Si–O bond scission by water in the low-k SiOCH cluster model Si(CH₃)(OH)₂–OSiH₃ under aqueous conditions, 6 further explicit waters, in pure water, associative path; ωB97M-V/C-PCM//B3LYP-D4 (remark: this method missed its lab check; in ωB97M-V/SMD it lies below a neighboring minimum, so is no barrier from that side); Gibbs activation energy ΔG‡ of TS1 measured from the separate reactants (2 H transfers with formation of the Si-O bond, 25 °C): 100.6 kJ/mol
aqueous cleavage of the Sn-O bond of Sn(OH)3-OGa(OH)2(H2O) (a cluster model of an oxide of In, Ga, Zn or Sn, such as IGZO or ITO) by H2O2 (keeping its O-O bond), 3 further explicit waters, etchant at 1 mol/L, a path on which the metal first binds the new group; ωB97M-V/SMD//B3LYP-D4 (remark: this method missed its lab check; includes the metal's uptake of water; the metal may hold too few waters; forms with a further bridge, which can be much lower, were left out); first transition-state free energy referenced to the reactants at infinite separation (tin–oxygen bond formation, 25 °C): -39.1 kJ/mol; free energy of intermediate 1 (bond not yet cleaved, new ligand other than water bound to the metal) at 25 °C with respect to the separated reactants: -64.1 kJ/mol; ΔG of TS2 vs. separated reactants (H transfer, 25 °C): -54.7 kJ/mol
the aqueous cleavage of the Ge-O bond of Ge(GeH3)(OH)2-OGeH3 (a cluster model of germanium's native oxide) by H2O2 (keeping its O-O bond), 3 further explicit waters, etchant at 1 mol/L, associative path; ωB97M-V/C-PCM//B3LYP-D4 (remark: this method missed its lab check; in ωB97M-V/SMD it lies below a neighboring minimum, so is no barrier from that side); Gibbs activation energy ΔG‡ of TS1 measured from the separate reactants (2 H transfers with formation of the Ge-O bond, 25 °C): 75.4 kJ/mol; ΔG of TS2 vs. separated reactants (H transfer, 25 °C): 67.5 kJ/mol; Gibbs free energy of TS3 (Ge-O bond cleavage) relative to the separated reactants at 25 °C: 37.5 kJ/mol
the aqueous cleavage of the Si-N bond of Si(OH)3-NH2 (a cluster model of silicon nitride) by H3PO4, 6 further explicit waters, etchant at 1 mol/L, associative path; ωB97M-V/C-PCM//B3LYP-D4 (remark: this method missed its lab check; the vibrations don't confirm a saddle); first transition-state free energy referenced to the reactants at infinite separation (silicon–oxygen bond formation, 25 °C): 5.2 kJ/mol
aqueous cleavage of the Sn-O bond of Sn(CH3)(OH)2-OSn(OH)2CH3 (a cluster model of a tin-oxo resist) by HF with H3O⁺, 3 further explicit waters, etchant at 1 mol/L, its parts already together, a path on which the metal first binds the new group; ωB97M-V/C-PCM//B3LYP-D4 (remark: this method missed its lab check; the vibrations don't confirm a saddle; includes the metal's uptake of water; the metal may hold too few waters; forms with a further bridge, which can be much lower, were left out); relative Gibbs energy of TS1 (Sn-F bond forming and H transfer, 25 °C, separated reactants taken as zero): -64.2 kJ/mol
zinc–oxygen bond breaking in Zn(OH)(H₂O)₂–OSn(OH)₃ on reaction with H₃PO₄ in water (cluster model of an oxide of indium, gallium, zinc or tin, for example IGZO or ITO), 3 further explicit waters, etchant at 1 mol/L, a path on which the metal first binds the new group; LC-ωPBE-D3(BJ)/SMD//B3LYP-D4 (remark: this method missed its lab check; a structure keeps a stray imaginary mode; includes the metal's uptake of water; the metal may hold too few waters; forms with a further bridge, which can be much lower, were left out); first transition-state free energy referenced to the reactants at infinite separation (zinc–oxygen bond formation, 25 °C): -123.7 kJ/mol
cleavage of the Si–O bond by aqueous F⁻ in the Si(OH)F₂-OSiH₃ cluster model of SiO₂, 4 further explicit waters, etchant at 1 mol/L, associative path; r²SCAN-D4/SMD//B3LYP-D4 (remark: this method missed its lab check; in ωB97M-V/SMD it lies below a neighboring minimum, so is no barrier from that side; the vibrations don't confirm a saddle); first transition-state free energy referenced to the reactants at infinite separation (silicon–fluorine bond formation, 25 °C): 5.6 kJ/mol
aqueous cleavage of the Si-As bond of SiF3-AsH2 (a cluster model of arsenic-doped silicon) by water, 3 further explicit waters, in pure water, associative path; ωB97M-V/C-PCM//B3LYP-D4 (remark: this method missed its lab check; in ωB97M-V/SMD it lies below a neighboring minimum, so is no barrier from that side); first transition-state free energy referenced to the reactants at infinite separation (silicon–oxygen bond formation, 25 °C): 29.5 kJ/mol; ΔG of TS2 vs. separated reactants (H transfer, 25 °C): 20.6 kJ/mol
Ge–Sn bond oxidation in GeF₃-SnH₃ (GeSn model cluster) by aqueous HO₂⁻, 3 further explicit waters, etchant at 1 mol/L, multistep oxidation; ωB97M-V/C-PCM//B3LYP-D4 (remark: this method missed its lab check; no saddle was found, so a constrained structure stands in for it; in ωB97M-V/SMD it lies below a neighboring minimum, so is no barrier from that side); first transition-state free energy referenced to the reactants at infinite separation (germanium–oxygen bond formation, 25 °C): 72.7 kJ/mol
reaction SiH₃-OH + H2O (Si–O cleavage, aq), 3 further explicit waters, in pure water, associative path; LC-ωPBE-D3(BJ)/SMD//B3LYP-D4 (remark: this method missed its lab check; in ωB97M-V/SMD it lies below a neighboring minimum, so is no barrier from that side); Gibbs activation energy ΔG‡ of TS1 measured from the separate reactants (2 H transfers with formation of the Si-O bond, 25 °C): 88.8 kJ/mol; Gibbs free energy of TS2 (Si–O bond cleavage with 2 H transfers) relative to the separated reactants at 25 °C: 88.2 kJ/mol
Ge-Ge bond of the germanium cluster model GeH₂(OH)-GeH₃ undergoing oxidation by H₂O₂ plus HF in aqueous solution, 3 further explicit waters, etchant at 1 mol/L, its parts already together, multistep oxidation; r²SCAN-D4/SMD//B3LYP-D4 (remark: this method missed its lab check; no saddle was found, so a constrained structure stands in for it); relative Gibbs energy of TS1 (Ge-O bond forming and H transfer, 25 °C, separated reactants taken as zero): 60.5 kJ/mol
breaking of the silicon-silicon bond in Si(SiH₃)F₂-SiH₃ (a molecular model of silicon) by the F⁻ ion in water, 4 further explicit waters, etchant at 1 mol/L, associative path; LC-ωPBE-D3(BJ)/SMD//B3LYP-D4 (remark: this method missed its lab check; no saddle was found, so a constrained structure stands in for it); first transition-state free energy referenced to the reactants at infinite separation (silicon–fluorine bond formation, 25 °C): 28.7 kJ/mol; ΔG(separated reactants → TS2) for Si–Si bond cleavage at 25 °C: 69.5 kJ/mol
aqueous PAA oxidation of the Si-C bond of Si(OH)F₂-CH₂SiH₃, cluster model of SiC or SiCO, 3 further explicit waters, etchant at 1 mol/L, multistep oxidation; PBE0-D3(BJ)/SMD//B3LYP-D4 (remark: this method missed its lab check; in ωB97M-V/SMD it lies below a neighboring minimum, so is no barrier from that side); relative Gibbs energy of TS1 (Si-O bond forming and H transfer, 25 °C, separated reactants taken as zero): 49.4 kJ/mol
cleavage of the Si–Ge bond by aqueous F⁻ in the SiH₂(GeH₃)-GeH₃ cluster model of SiGe, no further explicit waters, etchant at 1 mol/L, associative path; LC-ωPBE-D3(BJ)/SMD//B3LYP-D4 (remark: this method missed its lab check; no saddle was found, so a constrained structure stands in for it; with so few waters the separated reactants lie too high, so the etchant seems too reactive); first transition-state free energy referenced to the reactants at infinite separation (silicon–fluorine bond formation, 25 °C): 24.8 kJ/mol; ΔG_TS2 relative to the free reactants (Si-Ge breaking, T = 25 °C): 21.2 kJ/mol
aqueous-phase Si–Cl bond breaking induced by the HF₂⁻ ion in Si(SiH₃)₃–Cl (model cluster for halogen-etched silicon), no further explicit waters, etchant at 1 mol/L, associative path; LC-ωPBE-D3(BJ)/SMD//B3LYP-D4 (remark: this method missed its lab check; no saddle was found, so a constrained structure stands in for it; in ωB97M-V/SMD it lies below a neighboring minimum, so is no barrier from that side; with so few waters the separated reactants lie too high, so the etchant seems too reactive); relative Gibbs energy of TS1 (Si-F bond forming and H transfer, 25 °C, separated reactants taken as zero): 30.0 kJ/mol
the aqueous cleavage of the Ge-Si bond of GeH-Si at a corner of a ten-atom cage cut from silicon and capped with H, as on a (111) face, with Si elsewhere (a cluster model of SiGe) by OH⁻, 3 further explicit waters, etchant at 1 mol/L, direct path with no adduct; ωB97M-V/SMD//B3LYP-D4 (remark: this method missed its lab check); G(TS1) − G(separated reactants) for Ge-O formation and Ge-Si cleavage at 25 °C: 112.3 kJ/mol